We ran HSE06 on r²SCAN geometries on an In atom (bonded to 6 O; 3.30 Å from the defect) at an O vacancy (charge +2; the missing O was bonded to 4 In; nearest metals In at 2.5 Å, In at 2.6 Å, In at 2.6 Å, In at 2.8 Å and In at 3.3 Å) in amorphous In2O3 (remark: such values missed their lab check, which had only other elements; a learned potential made the glass; the sign means little, as η is near 1) and found that its C_Q (e²qQ/h) of ¹¹⁵In is -162 MHz.

We ran LAK on r²SCAN geometries on an In atom (bonded to 6 O; to 5 O without the defect; 3.80 Å from the defect) at interstitial H (charge -1; as H on metal; nearest metals Ga at 1.6 Å, Zn at 1.7 Å, Ga at 3.1 Å, Ga at 3.1 Å and Ga at 3.1 Å) in low-density non-crystalline InGaZnO4 (mass density 5.53 g/cm³) (remark: such values missed their lab check, which had only other elements; a learned potential made the glass; usually not the lowest form at this charge) and found that its C_Q (e²qQ/h) of ¹¹⁵In is 275 MHz.

When an In atom (bonded to 5 O; 3.88 Å from the defect) at an O vacancy holding one H (charge +1; as H on metal; the missing O was bonded to 4 Ga; nearest metals Ga at 1.8 Å, Ga at 2.0 Å, Ga at 2.2 Å, Ga at 2.2 Å and Ga at 3.3 Å) in amorphous indium gallium oxide with an atomic In:Ga ratio of 1:2 is calculated with HSE06 on r²SCAN geometries (remark: such values missed their lab check, which had only other elements; a learned potential made the glass), the C_Q (e²qQ/h) of ¹¹⁵In is -257 MHz.

We ran r2SCAN meta-GGA on an In atom (neighbours O at 2.11, 2.20, 2.22, 2.22 and 2.32 Å; H at 1.94 Å; nearest metal Ga at 3.06 Å; 1.94 Å from the defect) at an O vacancy holding one H (charge +1; as H on metal; the missing O was bonded to 3 In and 1 Ga; nearest metals In at 2.1 Å, Ga at 2.1 Å, In at 2.4 Å, In at 2.6 Å and In at 3.3 Å) in amorphous indium gallium oxide with an atomic In:Ga ratio of 2:1 (remark: such values missed their lab check, which had only other elements; a learned potential made the glass; the sign means little, as η is near 1) and found that its C_Q (e²qQ/h) of ¹¹⁵In is -111 MHz and its quadrupole asymmetry parameter η is 0.92.

When an In atom (with a share of the trapped electrons; neighbours O at 2.08, 2.09, 2.18 and 2.25 Å; nearest metal In at 3.03 Å; 5.25 Å from the defect) at interstitial H (charge -1; as a hydroxyl; nearest metals In at 2.6 Å, In at 2.6 Å, In at 2.8 Å, In at 2.9 Å and In at 3.0 Å) in amorphous In-Ga-Zn-O (In:Ga:Zn = 10:1:1) is calculated with HSE06 on r²SCAN geometries (remark: such values missed their lab check, which had only other elements; a learned potential made the glass; it may ionize in a larger cell; metals trap two of the electrons, and in HSE06 such forms are almost never as stable as charge +1; includes a lasting rearrangement of the glass; the sign means little, as η is near 1), the C_Q (e²qQ/h) of ¹¹⁵In is 112 MHz and the quadrupole asymmetry parameter η is 0.96.

When an In atom (bonded to 5 O at 2.02 to 2.44 Å) in amorphous In-Ga-Zn oxide (In:Ga:Zn = 2:2:1) (defect-free, quenched sample 8) is calculated with r2SCAN meta-GGA (remark: such values missed their lab check, which had only other elements; a learned potential made the glass), the C_Q (e²qQ/h) of ¹¹⁵In is -339 MHz and the quadrupole asymmetry parameter η is 0.20.

When an In atom (bonded to 5 O; 3.92 Å from the defect) at interstitial H (charge +1; as a hydroxyl; nearest metals Ga at 2.4 Å, Ga at 2.5 Å, Ga at 2.6 Å, Ga at 2.6 Å and In at 2.7 Å) in amorphous In-Ga-Zn oxide (In:Ga:Zn = 1:4:1) is calculated with LAK on r²SCAN geometries (remark: such values missed their lab check, which had only other elements; a learned potential made the glass), the C_Q (e²qQ/h) of ¹¹⁵In is -279 MHz.

When an In atom (bonded to 5 O at 2.09 to 2.18 Å) in amorphous In-Zn oxide (In:Zn = 1:2) (defect-free, quenched sample 1) is calculated with r2SCAN meta-GGA (remark: such values missed their lab check, which had only other elements; a learned potential made the glass), the C_Q (e²qQ/h) of ¹¹⁵In is 200 MHz and the quadrupole asymmetry parameter η is 0.02.

We ran LAK on r²SCAN geometries on an In atom (bonded to 6 O; 2.44 Å from the defect) at an O vacancy (charge +2; the missing O was bonded to 2 In and 1 Ga; nearest metals In at 2.0 Å, In at 2.4 Å, Ga at 2.6 Å, Ga at 3.0 Å and Ga at 3.4 Å) in amorphous In-Ga-Zn oxide (In:Ga:Zn = 3:2:1) (remark: such values missed their lab check, which had only other elements; a learned potential made the glass) and found that its C_Q (e²qQ/h) of ¹¹⁵In is -155 MHz.

When an In atom (with a share of the trapped electrons; neighbours O at 2.17, 2.20, 2.26 and 2.28 Å; nearest metal In at 3.18 Å; 5.02 Å from the defect) at interstitial H (charge -1; as a hydroxyl; nearest metals Zn at 2.5 Å, In at 2.7 Å, In at 2.7 Å, In at 2.9 Å and Ga at 3.1 Å) in amorphous In-Ga-Zn-O (In:Ga:Zn = 4:2:3) is calculated with HSE06 on r²SCAN geometries (remark: such values missed their lab check, which had only other elements; a learned potential made the glass; it may ionize in a larger cell; metals trap two of the electrons, and in HSE06 such forms are almost never as stable as charge +1), the C_Q (e²qQ/h) of ¹¹⁵In is 231 MHz and the quadrupole asymmetry parameter η is 0.26.

When an In atom (neighbours O at 2.06, 2.06, 2.14, 2.15 and 2.18 Å; nearest metal Zn at 3.18 Å; 2.43 Å from the defect) at interstitial H (charge +1; as a hydroxyl; nearest metals Zn at 2.3 Å, In at 2.4 Å, In at 2.5 Å, Zn at 2.6 Å and In at 3.0 Å) in amorphous In-Ga-Zn-O (In:Ga:Zn = 5:1:6) is calculated with r2SCAN meta-GGA (remark: such values missed their lab check, which had only other elements; a learned potential made the glass), the C_Q (e²qQ/h) of ¹¹⁵In is 167 MHz and the quadrupole asymmetry parameter η is 0.66.

When an In atom (bonded to 4 O and 1 H; to 5 O without the defect; 1.87 Å from the defect) at an O vacancy holding one H (charge -1; as H on metal; the missing O was bonded to 4 In; nearest metals In at 1.9 Å, In at 2.0 Å, In at 2.3 Å, In at 2.3 Å and Ga at 3.5 Å) in amorphous In-Ga-Zn oxide (In:Ga:Zn = 3:1:2) is calculated with r2SCAN meta-GGA (remark: such values missed their lab check, which had only other elements; a learned potential made the glass; metals trap two of the electrons, and in HSE06 such forms are almost never as stable as charge +1), the C_Q (e²qQ/h) of ¹¹⁵In is -89 MHz and the quadrupole asymmetry parameter η is 0.11.